{"compound": "4H-CSi", "system": "substitutional Au impurity at the Si site (AuSi), Si_h site, net magnetic moment 2 μB when the charge is -1 and 1 μB when it is -2", "method": "HISS", "remark": "from an extrapolated curve; such barriers missed their lab check, and real ones can be far lower", "classical capture barrier from the configuration-coordinate curves (electron capture at charge -1) [eV]": 0.78}
{"compound": "β-N4Si3", "space_group": "P6_3/m", "system": "native N interstitial (N_i), total magnetization (μB): 0 for q = -1, 1 for q = -2, metastable minimum for q = -1", "method": "HISS", "remark": "one charge is never the lowest (negative U); such barriers missed their lab check, and real ones can be far lower", "classical capture barrier from the configuration-coordinate curves (hole capture at charge -2) [eV]": 2.06}